Simulation summary

compound; space group; method; result
tetragonal Nb₂CrRh₉; P4/mmm; r²SCAN+SOC; "anisotropy constant K -0.012 MJ/m³; magneto-crystalline anisotropy energy E_MCA -0.013 meV per magnetic atom"
orthorhombic CsAlVF₆; Imma; r²SCAN+SOC; "anisotropy constant K 0.028 MJ/m³; magneto-crystalline anisotropy energy E_MCA 0.023 meV per magnetic atom"
orthorhombic V₆Cr₅Si; Immm; r²SCAN+SOC; "anisotropy constant K 0.0014 MJ/m³; magneto-crystalline anisotropy energy E_MCA 0.0001 meV per magnetic atom"
Ca2Fe2Ni15; R-3m; r²SCAN+SOC; "anisotropy constant K 0.19 MJ/m³; magneto-crystalline anisotropy energy E_MCA 0.016 meV per magnetic atom; μ₀H_a 0.64 T; dimensionless magnetic hardness (κ) 0.66; theoretical (BH)_max 108 kJ/m³"